Calculated properties

Ta2CrB2 (P4/mbm, tetragonal) / DFT-r2SCAN / reflectance (450 nm) 50 % / reflectance (550 nm) 53 % / reflectance (633 nm) 53 % / reflectance (650 nm) 54 %
epsilon-titanium hydride (I4/mmm, tetragonal) / DFT-r2SCAN / reflectance (450 nm) 49 % / reflectance (550 nm) 53 % / reflectance (633 nm) 55 % / reflectance (650 nm) 55 %
NiPd2Te2 (Ibam, orthorhombic) / DFT-r2SCAN / reflectance (450 nm) 51 % / reflectance (550 nm) 58 % / reflectance (633 nm) 61 % / reflectance (650 nm) 61 %
TiPdAuIn (F-43m, cubic) / DFT-r2SCAN / reflectance (450 nm) 45 % / reflectance (550 nm) 46 % / reflectance (633 nm) 40 % / reflectance (650 nm) 39 %
Zr4NbAl3 (P4/mmm, tetragonal) / DFT-r2SCAN / reflectance (450 nm) 56 % / reflectance (550 nm) 61 % / reflectance (633 nm) 58 % / reflectance (650 nm) 59 %
PuMn2 (R-3m) / DFT-r2SCAN / reflectance (450 nm) 52 % / reflectance (550 nm) 60 % / reflectance (633 nm) 62 % / reflectance (650 nm) 62 %
LiRhH3 (Pm-3m, cubic) / DFT-r2SCAN / reflectance (450 nm) 54 % / reflectance (550 nm) 41 % / reflectance (633 nm) 57 % / reflectance (650 nm) 61 %
Hf6PdGa2 (P-62m, hexagonal) / DFT-r2SCAN / reflectance (450 nm) 54 % / reflectance (550 nm) 53 % / reflectance (633 nm) 51 % / reflectance (650 nm) 51 %
RhPt3B2 (C2/m, monoclinic) / DFT-r2SCAN / reflectance (450 nm) 45 % / reflectance (550 nm) 48 % / reflectance (633 nm) 51 % / reflectance (650 nm) 52 %
Zr4Ru7P6 (Im-3m, cubic) / DFT-r2SCAN / reflectance (450 nm) 52 % / reflectance (550 nm) 49 % / reflectance (633 nm) 49 % / reflectance (650 nm) 49 %
V5GaC2 (Immm, orthorhombic) / DFT-r2SCAN / reflectance (450 nm) 53 % / reflectance (550 nm) 53 % / reflectance (633 nm) 55 % / reflectance (650 nm) 56 %
Ba2AgAl (R3m, rhombohedral) / r2SCAN+rVV10 / reflectance (450 nm) 48 % / reflectance (550 nm) 60 % / reflectance (633 nm) 64 % / reflectance (650 nm) 64 %
V4Mo3Al (P4/mmm, tetragonal) / DFT-r2SCAN / reflectance (450 nm) 58 % / reflectance (550 nm) 57 % / reflectance (633 nm) 62 % / reflectance (650 nm) 63 %
Fe3Pd4Cu (I4/mmm, tetragonal) / DFT-r2SCAN / reflectance (450 nm) 60 % / reflectance (550 nm) 61 % / reflectance (633 nm) 62 % / reflectance (650 nm) 62 %
Ca2Zn6Si3 (P-62m, hexagonal) / DFT-r2SCAN / reflectance (450 nm) 57 % / reflectance (550 nm) 52 % / reflectance (633 nm) 48 % / reflectance (650 nm) 47 %
PdTi6S12 (C2/m, monoclinic) / DFT-r2SCAN / reflectance (450 nm) 31 % / reflectance (550 nm) 39 % / reflectance (633 nm) 41 % / reflectance (650 nm) 41 %